(101) surface of α-cristobalite SiO2 with 4.9 Q³ silanols/nm², band of the antisymmetric Si-H stretch of SiH3 bonded to O (one mode per cell) at the reacting site after the step Hf-O-H* + SiH3(NiPr2) → Hf-O-SiH3* + HNiPr2 (earlier: HfCl4 binds at O-H and loses Cl as HCl, then H2O replaces the grafted group's Cl with OH, releasing HCl (three times)), 1.6 nm² cell by r²SCAN+rVV10 (remark: the product may have lower forms) => mean length of the stretching bonds 1.483 Å, Cartesian force constant between the bond's two atoms (along the bond) 16.5 eV/Å²
Si(110) with a chemisorbed chlorine overlayer, band of the Si-Cl stretch of Cl bonded to Si (one mode per cell) at the reacting site before the step SiCl2(g) + Cl* → SiCl3* (at a surface Si atom), 1.3 nm² cell by r²SCAN+rVV10 => mean length of the stretching bonds 2.047 Å, Cartesian force constant between the bond's two atoms (along the bond) 15.4 eV/Å²